Ni2VGe [P21/m]
functional: r²SCAN
Ni–Ge nearest-neighbor distance: 2.33 Å
V–Ge nearest-neighbor distance: 2.53 Å

ZrTi3Mo2 [P4/mmm]
functional: r²SCAN
Ti–Mo nearest-neighbor distance: 2.65 Å
Zr–Ti nearest-neighbor distance: 3.05 Å

Y4Se7S [P1, no. 1]
functional: r²SCAN
Se–Se nearest-neighbor distance: 2.49 Å
Y–S nearest-neighbor distance: 2.84 Å
Y–Se nearest-neighbor distance: 2.90 Å

FrAg5Cl6 (francium silver chloride) [C2/m, no. 12]
functional: r²SCAN+rVV10
Ag–Cl nearest-neighbor distance: 2.47 Å
Fr–Cl nearest-neighbor distance: 3.37 Å

Li6OF4 [Cmcm, no. 63]
functional: r²SCAN
Li–O nearest-neighbor distance: 1.86 Å
Li–F nearest-neighbor distance: 1.88 Å

Na4LiNi5O10 [C2/m]
functional: r²SCAN+U
Ni–O nearest-neighbor distance: 1.89 Å
Li–O nearest-neighbor distance: 2.20 Å
Na–O nearest-neighbor distance: 2.27 Å

SrMg2Pd2 intermetallic [I4/mmm, no. 139]
functional: r²SCAN
Mg–Pd nearest-neighbor distance: 2.70 Å
Sr–Pd nearest-neighbor distance: 3.33 Å

Sr3Zn4 [Immm]
functional: r²SCAN
Zn–Zn nearest-neighbor distance: 2.53 Å
Sr–Zn nearest-neighbor distance: 3.25 Å

C10H8I2N2O2Pb [C2/c, no. 15]
functional: r²SCAN+rVV10
H–C nearest-neighbor distance: 1.08 Å
N–O nearest-neighbor distance: 1.31 Å
N–C nearest-neighbor distance: 1.35 Å
Pb–O nearest-neighbor distance: 2.38 Å
H–I nearest-neighbor distance: 3.10 Å

CuC4N10H10Cl2 [P-1]
functional: r²SCAN+rVV10
N–H nearest-neighbor distance: 1.02 Å
C–H nearest-neighbor distance: 1.09 Å
N–N nearest-neighbor distance: 1.30 Å
C–N nearest-neighbor distance: 1.33 Å
Cu–N nearest-neighbor distance: 1.96 Å
Cu–Cl nearest-neighbor distance: 2.32 Å

TlDy2CuS4 (thallium dysprosium copper sulfide) [Cmcm, no. 63]
functional: r²SCAN
Cu–S nearest-neighbor distance: 2.32 Å
Dy–S nearest-neighbor distance: 2.70 Å
Tl–S nearest-neighbor distance: 3.13 Å

Sr3Ag3Ga8 [Immm]
functional: r²SCAN
Ga–Ga nearest-neighbor distance: 2.65 Å
Ag–Ga nearest-neighbor distance: 2.70 Å
Sr–Ga nearest-neighbor distance: 3.19 Å

NaPdUS3 [Cmcm]
functional: r²SCAN
Pd–S nearest-neighbor distance: 2.37 Å
U–S nearest-neighbor distance: 2.67 Å
Na–S nearest-neighbor distance: 2.97 Å

AgB2F8 [C2/m, no. 12]
functional: r²SCAN+rVV10
B–F nearest-neighbor distance: 1.35 Å
Ag–F nearest-neighbor distance: 2.07 Å

Cr4RuIr3 intermetallic [I4/mmm, no. 139]
functional: r²SCAN
Cr–Ir nearest-neighbor distance: 2.66 Å
Cr–Ru nearest-neighbor distance: 2.66 Å

Ti2ZnIn intermetallic [P4/mmm, no. 123]
functional: r²SCAN
Ti–Ti nearest-neighbor distance: 2.85 Å
Zn–In nearest-neighbor distance: 2.85 Å